PBEsol gives the band of the Ru-C stretch of CH bonded to two C and Ru (the lower in wavenumber of 2 such; one mode per cell) at the reacting site before the step O-H* + O-Ru(EtCp)* → (O)2Ru* + EtCpH (earlier: Ru(EtCp)(dmpd) binds at O-H and loses dmpd as Hdmpd; dmpd = 2,4-dimethylpentadienyl) on amorphous SiO2 with 4.1 OH per nm² (1.5 nm² cell) (remark: not checked against measurements; one small patch, and a learned potential made the glass) a per-cell infrared absorption intensity for light polarized normal to the surface of 0.1 km/mol.

PBEsol predicts that the band of the rock of CH3 bonded to Si (the lower in wavenumber of 2 such; one mode per cell) at the reacting site after the step N-H* + SiMe3(NMe2) → N-SiMe2(NMe2)* + CH4 on β-Si3N4(0001) with 6.0 NH2 and 6.0 NH per nm² (1.5 nm² cell) (remark: not checked against measurements; the product may have lower forms; rough, from few k-points) has an in-plane infrared intensity I<sub>x</sub> + I<sub>y</sub> per cell of 0.8 km/mol.